First-principles data

gas-phase reaction MoH2Cp2 + SiF(OSiH3)3 → MoHCp2F + SiH(OSiH3)3, second reactant: a molecular model of a fluoride; surface modeled: silica by ωB97X-D3(BJ) => d(Mo-H) for the reacting bond of reactant 1 1.67 Å, BO_Mayer(Mo–H) of the reacting bond in reactant 1 0.84, atomic charge of Mo in the first reactant from Hirshfeld population analysis 0.35 e, internuclear distance of the reacting Si–F bond in the second reactant 1.58 Å, Mayer bond order in reactant 2 of the Si–F bond involved in the reaction 1.22, partial atomic charge (Hirshfeld) on the reacting silicon of the second reactant 0.63 e